First-principles data

Task: estimate the PBEsol result for Cu3BS4 [I-42m].
Answer: electronic DOS in a window of about ±0.2 eV centered on the Fermi energy 0.585 states/eV per atom

Task: estimate the HSE12s result for TaPd2In [P4/mmm].
Answer: electronic DOS in a window of about ±0.2 eV centered on the Fermi energy 0.515 states/eV per atom and average electron speed at the Fermi level 4.483 10⁵ m/s

Q: What does r2SCAN-L give for Zr2Ta2CN3 [Imm2]?
A: The electronic DOS in a window of about ±0.2 eV centered on the Fermi energy is 0.458 states/eV per atom.

Q: What does r²SCAN give for BaMg5Ni2 [Immm] (at the lattice parameters of BaMg5Au2)?
A: The electronic DOS in a window of about ±0.2 eV centered on the Fermi energy is 0.652 states/eV per atom.

Task: estimate the LDA result for Mn4ZnGaC2 [P-6m2].
Answer: electronic DOS in a window of about ±0.2 eV centered on the Fermi energy 0.650 states/eV per atom, spin polarization near the Fermi level -20.50 % and maximum site-projected spin moment 1.987 Bohr magnetons

Task: estimate the r2SCAN-L result for AlB2-type hafnium diboride [P6/mmm] (+3% uniaxial deformation along [1-100], cell otherwise fixed).
Answer: electronic DOS in a window of about ±0.2 eV centered on the Fermi energy 0.108 states/eV per atom, E(ε) − E(0) 15.25 meV/atom and applied uniaxial stress (σ > 0 for tension) 16.39 GPa

Task: estimate the optB88-vdW result for W2ZrS5Te [P3m1].
Answer: electronic DOS in a window of about ±0.2 eV centered on the Fermi energy 0.244 states/eV per atom

Task: estimate the PBEsol result for Y2Sc2BiSe3 [Cmmm] (at the lattice parameters of Y2Sc2BiTe3).
Answer: electronic DOS in a window of about ±0.2 eV centered on the Fermi energy 0.590 states/eV per atom

Q: What does LDA give for NiAl2 [Fm-3m] (on the lattice of PdAl2)?
A: The electronic DOS in a window of about ±0.2 eV centered on the Fermi energy is 0.466 states/eV per atom, the average electron speed at the Fermi level is 8.661 10⁵ m/s, the maximum site-projected spin moment is 0.000 Bohr magnetons, the Poisson's ratio ν_H in the Hill approximation is 0.229, the isotropic aggregate V_P is 5.761 km/s and the isotropic aggregate V_S is 3.416 km/s.

In the lab, unstrained FeS (hexagonal) shows an ordered moment of 4 μB (for Fe, neutron diffraction).
Task: estimate the PBEsol+SOC result for iron(II) sulfide (FeS) [P-6m2] (at the lattice parameters of TiS).
Answer: electronic DOS in a window of about ±0.2 eV centered on the Fermi energy 0.833 states/eV per atom, maximum site-projected spin moment 2.682 Bohr magnetons and maximum absolute site-resolved orbital moment m_orb 0.061 Bohr magnetons

Q: What does HSE06 give for Ru3PtNiAl5 [P4mm] (+4.5% shear, axes [001] and [100])?
A: The electronic DOS in a window of about ±0.2 eV centered on the Fermi energy is 0.220 states/eV per atom, the E(ε) − E(0) is 9.235 meV/atom and the shearing stress is 5.023 GPa.

Task: estimate the WC result for VFeCoGa [F-43m] (uniaxially strained by +1.6% along [001]).
Answer: electronic DOS in a window of about ±0.2 eV centered on the Fermi energy 0.798 states/eV per atom, average electron speed at the Fermi level 1.465 10⁵ m/s, spin polarization near the Fermi level 81.40 % and maximum site-projected spin moment 0.547 Bohr magnetons

Task: estimate the r²SCAN result for Zn2Hg3S2Te3 [Imm2] (external pressure of 6 GPa).
Answer: electronic DOS in a window of about ±0.2 eV centered on the Fermi energy 0.318 states/eV per atom

Task: estimate the BEEF-vdW result for Ti7Te [Fm-3m] (external pressure of 9 GPa).
Answer: electronic DOS in a window of about ±0.2 eV centered on the Fermi energy 1.288 states/eV per atom

Q: What does BEEF-vdW give for Fe2Pt7 [P-31m]?
A: The electronic DOS in a window of about ±0.2 eV centered on the Fermi energy is 0.883 states/eV per atom, the spin polarization near the Fermi level is -27.78 % and the maximum site-projected spin moment is 3.102 Bohr magnetons.

Q: What does rev-vdW-DF2 give for ScBN2 [C2/m] (uniaxially strained by -1% along [100])?
A: The electronic DOS in a window of about ±0.2 eV centered on the Fermi energy is 0.090 states/eV per atom.

Task: estimate the SCAN+rVV10 result for SiPd2 [I4/mmm] (+2.25% shear, axes [100] and [001]).
Answer: electronic DOS in a window of about ±0.2 eV centered on the Fermi energy 0.326 states/eV per atom, E(ε) − E(0) 1.651 meV/atom and shearing stress 1.667 GPa

Q: What does HSE06 give for MgCoSn [P4/nmm] (at the lattice parameters of MgCoGe)?
A: The electronic DOS in a window of about ±0.2 eV centered on the Fermi energy is 0.295 states/eV per atom, the elastic tensor component C11 is 275.3 GPa, the elastic tensor component C12 is 125.1 GPa, the elastic tensor component C13 is 89.67 GPa, the elastic tensor component C33 is 263.4 GPa and the elastic tensor component C44 is -15.62 GPa.

Task: estimate the r²SCAN result for Ag2Cu3Al5 [Cm] (under biaxial strain of -0.8% in the (100) plane).
Answer: electronic DOS in a window of about ±0.2 eV centered on the Fermi energy 0.219 states/eV per atom, E(ε) − E(0) 1.235 meV/atom and average in-plane stress (σ_xx + σ_yy)/2 (tensile > 0) -1.634 GPa

Task: estimate the v2-sregTM result for Co7Al [Fm-3m] ((001) in-plane biaxial strain of +1.6%, no out-of-plane cell relaxation).
Answer: electronic DOS in a window of about ±0.2 eV centered on the Fermi energy 0.708 states/eV per atom, spin polarization near the Fermi level -42.68 % and maximum site-projected spin moment 1.680 Bohr magnetons

Q: What does r²SCAN give for YSc4Pt5 [P4/mmm] (remark: doubtful)?
A: The electronic DOS in a window of about ±0.2 eV centered on the Fermi energy is 0.443 states/eV per atom.

Task: estimate the AM05 result for Pt4Cu3Al [I4/mmm].
Answer: electronic DOS in a window of about ±0.2 eV centered on the Fermi energy 0.393 states/eV per atom

Task: estimate the r2SCAN+SOC result for vanadium monoselenide (VSe) [P63/mmc] (remark: not the ground state; doubtful: the average over energy may be far from the value at the Fermi level itself, and can even change the other way).
Answer: electronic DOS in a window of about ±0.2 eV centered on the Fermi energy 0.123 states/eV per atom

Task: estimate the MS-B86bl result for PdAl2 [Fm-3m].
Answer: electronic DOS in a window of about ±0.2 eV centered on the Fermi energy 0.380 states/eV per atom and average electron speed at the Fermi level 10.78 10⁵ m/s